First-principles data

Compound & Space group & System & Method & Bulk modulus [GPa] \\
\hline
Ni3Ag2Cu2 & C2/m, monoclinic & keeping the Pd3Ag2Cu2 lattice & PET-OMat-S (machine-learned potential) & 53 \\
RuGa2 & P4/mmm, tetragonal & - & PET-MAD-S 1.6 (machine-learned potential) & 120 \\
Zn3SnPb2As3Sb3 & Cm, monoclinic & - & PBEsol & 47 \\
SrGeS2 & P4/mmm & - & LDA & 64 \\
W4Nb5 & P-3m1 & - & PET-MAD-S 1.6 (machine-learned potential) & 158 \\
antifluorite Li2Te & - & - & optB88-vdW & 27 \\
Cs2TeO3 & P321, trigonal & - & PBEsol & 20 \\
Rb3RhO4 & I4/mmm, tetragonal & - & MACE-MPA-0 (machine-learned potential) & 32 \\